Computed values

Task: estimate the r2SCAN result for Ta2WRu (space group Fm-3m).
Answer: mean Bader charge (Ta) 1.03 e, mean Bader charge (W) -0.83 e and mean Bader charge (Ru) -1.23 e

Task: estimate the r2SCAN result for Zn2AgCu5 (space group Amm2).
Answer: mean Bader charge (Cu) -0.05 e, mean Bader charge (Ag) -0.27 e and mean Bader charge (Zn) 0.26 e

Task: estimate the r2SCAN result for AuCu2 (space group I4/mmm).
Answer: mean Bader charge (Cu) 0.22 e and mean Bader charge (Au) -0.45 e

Task: estimate the r2SCAN result for CoCa3Sr (space group P21/m).
Answer: mean Bader charge (Sr) 0.43 e and mean Bader charge (Co) -1.82 e

Task: estimate the r2SCAN result for K3LaB2O6 (space group Pnnm).
Answer: mean Bader charge (K) 0.85 e, mean Bader charge (La) 2.20 e, mean Bader charge (B) 2.39 e and mean Bader charge (O) -1.59 e

Q: What does r2SCAN give for Ga3Pd2RhSc3 (space group P-62m)?
A: The mean Bader charge (Sc) is 1.59 e, the mean Bader charge (Rh) is -1.18 e, the mean Bader charge (Pd) is -1.47 e and the mean Bader charge (Ga) is -0.22 e.

Task: estimate the r2SCAN+rVV10 result for BiAgFr2I6 (space group Fm-3m).
Answer: mean Bader charge (Fr) 0.85 e, mean Bader charge (Ag) 0.42 e, mean Bader charge (Bi) 1.15 e and mean Bader charge (I) -0.55 e

Task: estimate the r2SCAN result for Cu5O4(AsO4)2 (space group P-1).
Answer: mean Bader charge (Cu) 1.37 e, mean Bader charge (As) 2.79 e and mean Bader charge (O) -1.04 e

Task: estimate the r2SCAN result for dimolybdenum phosphide (space group P21/m).
Answer: mean Bader charge (Mo) 0.52 e and mean Bader charge (P) -1.03 e

Task: estimate the r2SCAN result for InRh4Ti3 (space group Pmma).
Answer: mean Bader charge (Ti) 1.49 e, mean Bader charge (Rh) -1.22 e and mean Bader charge (In) 0.41 e

Q: What does r2SCAN give for Nb4Hf2C3S3 (space group C2/c)?
A: The mean Bader charge (Hf) is 1.91 e, the mean Bader charge (Nb) is 1.51 e, the mean Bader charge (C) is -1.98 e and the mean Bader charge (S) is -1.30 e.

Task: estimate the r2SCAN result for Ca3Ga8Al3 (space group Immm).
Answer: mean Bader charge (Ca) 1.33 e, mean Bader charge (Ga) -0.67 e and mean Bader charge (Al) 0.45 e

Task: estimate the r2SCAN result for Pu3CuNa4S8 (space group R-3m).
Answer: mean Bader charge (Na) 0.86 e, mean Bader charge (Cu) 0.72 e, mean Bader charge (Pu) 1.90 e and mean Bader charge (S) -1.23 e

Task: estimate the r2SCAN+rVV10 result for Al2HgCl8 (space group C2/c).
Answer: mean Bader charge (Hg) 0.98 e, mean Bader charge (Al) 2.45 e and mean Bader charge (Cl) -0.74 e

Task: estimate the r2SCAN result for RuMoNb14 (space group Cmmm).
Answer: mean Bader charge (Nb) 0.15 e, mean Bader charge (Mo) -0.65 e and mean Bader charge (Ru) -1.45 e

Q: What does r2SCAN give for Ga2CuIr4Ni (space group P4/mmm)?
A: The mean Bader charge (Ni) is 0.44 e, the mean Bader charge (Ir) is -0.63 e, the mean Bader charge (Cu) is 0.35 e and the mean Bader charge (Ga) is 0.86 e.

Task: estimate the r2SCAN result for Au5Hf3 (space group P4/mmm).
Answer: mean Bader charge (Hf) 1.80 e and mean Bader charge (Au) -1.08 e

Task: estimate the r2SCAN result for IrW2Ta3 (space group P4/mmm).
Answer: mean Bader charge (Ta) 0.98 e, mean Bader charge (W) -0.68 e and mean Bader charge (Ir) -1.56 e

Task: estimate the r2SCAN result for RhSr2Ge2 (space group C2/m).
Answer: mean Bader charge (Sr) 1.31 e, mean Bader charge (Rh) -0.89 e and mean Bader charge (Ge) -0.87 e

Task: estimate the r2SCAN+rVV10 result for TlCdZnCl5 (space group C2/c).
Answer: mean Bader charge (Tl) 0.78 e, mean Bader charge (Cd) 1.24 e, mean Bader charge (Zn) 1.19 e and mean Bader charge (Cl) -0.64 e

Q: What does r2SCAN give for Sr6CdHf(BO3)6 (space group R-3)?
A: The mean Bader charge (Sr) is 1.66 e, the mean Bader charge (Cd) is 1.38 e, the mean Bader charge (Hf) is 2.73 e, the mean Bader charge (B) is 2.40 e and the mean Bader charge (O) is -1.58 e.

Q: What does r2SCAN+U give for BaCo2Sn4O11 (space group C2/c)?
A: The mean Bader charge (Ba) is 1.64 e, the mean Bader charge (Co) is 1.38 e, the mean Bader charge (Sn) is 2.54 e and the mean Bader charge (O) is -1.32 e.

Task: estimate the r2SCAN+rVV10 result for Na5KI6 (space group C2/m).
Answer: mean Bader charge (K) 0.81 e, mean Bader charge (Na) 0.87 e and mean Bader charge (I) -0.86 e

Q: What does r2SCAN give for RuCo2La6 (space group C2/m)?
A: The mean Bader charge (La) is 0.81 e, the mean Bader charge (Co) is -1.56 e and the mean Bader charge (Ru) is -1.75 e.